## rock-salt ZrS (space group Fm-3m)
PBE results
density: 5.73 g cm⁻³
signed distance to the hull of all other phases (positive above): 270 meV atom⁻¹
cohesive energy (E_coh): 6.02 eV per atom
N(E_F): 0.69 per eV per atom

## B8 BaO
r²SCAN results
density: 6.20 g cm⁻³
signed distance to the hull of all other phases (positive above): 15 meV atom⁻¹
cohesive energy (E_coh): 5.18 eV per atom
lab value: BaO (Fm-3m): cohesive energy 5.0837 eV per atom (0 K); BaO (rock salt, Fm-3m): density 5.992 g/cm³ (298 K, X-ray density)

## Sr2La3H13 (space group C2)
r²SCAN results
density: 4.46 g cm⁻³
signed distance to the hull of all other phases (positive above): 6 meV atom⁻¹
cohesive energy (E_coh): 3.22 eV per atom

## Na4TeI2 (space group R-3m)
r2SCAN+rVV10 results
density: 3.09 g cm⁻³
signed distance to the hull of all other phases (positive above): 72 meV atom⁻¹
cohesive energy (E_coh): 2.66 eV per atom

## Ca2PCl (space group Fd-3m)
r2SCAN+rVV10 results
density: 2.42 g cm⁻³
signed distance to the hull of all other phases (positive above): 20 meV atom⁻¹
cohesive energy (E_coh): 4.28 eV per atom

## TiCl (space group R-3m)
r2SCAN+rVV10 results
density: 3.69 g cm⁻³
signed distance to the hull of all other phases (positive above): -56 meV atom⁻¹
cohesive energy (E_coh): 4.57 eV per atom
N(E_F): 0.21 per eV per atom

## Ir2GaB (space group Amm2)
r²SCAN results
density: 15.55 g cm⁻³
cohesive energy (E_coh): 6.09 eV per atom
N(E_F): 0.33 per eV per atom

## Sc2Ir5GeB2 (space group P4/mbm)
r²SCAN results
density: 14.20 g cm⁻³
signed distance to the hull of all other phases (positive above): -14 meV atom⁻¹
cohesive energy (E_coh): 6.84 eV per atom
N(E_F): 0.24 per eV per atom

## Ca6MoH12 (space group R-3)
r2SCAN+rVV10 results
density: 2.40 g cm⁻³
cohesive energy (E_coh): 3.03 eV per atom

## LaCu2Si2 (space group I4/mmm)
r²SCAN results
density: 6.28 g cm⁻³
signed distance to the hull of all other phases (positive above): -60 meV atom⁻¹
cohesive energy (E_coh): 4.83 eV per atom
N(E_F): 0.28 per eV per atom

## NaGdO2 (space group I41/amd)
r²SCAN results
density: 6.22 g cm⁻³
signed distance to the hull of all other phases (positive above): -117 meV atom⁻¹
cohesive energy (E_coh): 5.65 eV per atom

## Rb2B9C2N7 (space group Amm2)
r²SCAN results
density: 2.25 g cm⁻³
signed distance to the hull of all other phases (positive above): -72 meV atom⁻¹
cohesive energy (E_coh): 6.36 eV per atom

## TlCl (space group Cmcm)
r2SCAN+rVV10 results
density: 6.78 g cm⁻³
signed distance to the hull of all other phases (positive above): 14 meV atom⁻¹
cohesive energy (E_coh): 3.03 eV per atom
lab value: TlCl (Pm-3m): density 7 g/cm³ (288 to 298 K), cohesive energy 2.6 eV per atom

## perovskite CaZrS3 (space group Pnma)
r²SCAN results
density: 3.39 g cm⁻³
signed distance to the hull of all other phases (positive above): 25 meV atom⁻¹
cohesive energy (E_coh): 5.36 eV per atom

## alpha-Pt2Si
r²SCAN results
density: 15.00 g cm⁻³
cohesive energy (E_coh): 6.09 eV per atom
N(E_F): 0.23 per eV per atom
lab value: density 15.196 g/cm³ (α, ZrH2 type, at 34 at.% Si, X-ray density)

## KAlTe2 (space group C2/c)
r2SCAN+rVV10 results
density: 3.80 g cm⁻³
signed distance to the hull of all other phases (positive above): 10 meV atom⁻¹
cohesive energy (E_coh): 3.36 eV per atom